{"formula": "Cu (111), bare", "case": "reaction [C2H5O]* + HfCp(NMe2)3 → NMe2* + [C2H5O]Hf(C5H5)(NMe2)2 (HfCp(NMe2)3 = (cyclopentadienyl)tris(dimethylamido)hafnium) at a full inhibitor layer of ethanol (bound by EtOH → C2H5O* + ½ H2; 4.7 per nm²), less one molecule per cell,, simulation cell cross-section 1.48 nm²", "xc": "optB88-vdW//r2SCAN+rVV10", "remark": "not checked against measurements", "energy change of reaction from isolated reactants to adsorbed products [eV]": -1.27, "reaction energy from the separated reactants to the separated products [eV]": -0.23}
{"formula": "splitting of adsorbed H2 into 2 adsorbed hydrogen atoms on the molybdenum (321) surface carrying 5.4 SiCl species per square nanometer", "case": "cell cross-section 1.11 nm^2", "xc": "RPBE//rev-vdW-DF2", "remark": "not checked against measurements; an adsorbed state may be short-lived; it may split as it lands; the layer is metastable", "reaction energy for separately adsorbed reactants and products [eV]": -0.80}
{"formula": "Ru (0001), bare", "case": "reaction HfCp(NMe2)3 → C11H22HfN3* + H* (by C-H scission; HfCp(NMe2)3 = (cyclopentadienyl)tris(dimethylamido)hafnium) at a full inhibitor layer of 2,2,6,6-tetramethyl-3,5-heptanedione (enol) (bound by Hthd → C11H19O2* + ½ H2; 1.9 per nm²), simulation cell cross-section 1.57 nm²", "xc": "optB88-vdW//r2SCAN+rVV10", "remark": "not checked against measurements; a product has no bond to the surface, and might desorb", "energy change of reaction from isolated reactants to adsorbed products [eV]": 0.75}
{"formula": "amorphous Si3N4, surface groups: 4.3 NH2/nm² + 4.3 NH/nm²", "case": "reaction N-H* + benzaldehyde → N-(benzaldehyde·H)*, simulation cell cross-section 1.16 nm²", "xc": "optB88-vdW//r2SCAN+rVV10", "remark": "not checked against measurements; its edge-sharing tetrahedra may be unusually reactive; one patch of a glass that a learned potential made; the slab has a lower form", "energy change of reaction from isolated reactants to adsorbed products [eV]": -0.97}